An In atom (bonded to 5 O at 2.09 to 2.16 Å) in amorphous InGaZnO4 of low density (4.75 g/cm³) (defect-free, quenched sample 6) was studied in r2SCAN meta-GGA (remark: such values missed their lab check, which had only other elements; a learned potential made the glass), where its quadrupole coupling C_Q of ¹¹⁵In equals 203 MHz and its field-gradient asymmetry η equals 0.89.